Simulation summary

[PBEsol on HSE06 geometries] wurtzite AlN (space group P63mc), Ca on Al's site next to interstitial H, charge +1, spin 1/2, about C1 symmetry: integrated spin density summed over all Al sites = 0.02 electrons, integrated spin density summed over all Ca sites = 0.05 electrons, integrated spin density summed over all H sites = 0.00 electrons, integrated spin density summed over all N sites = 0.94 electrons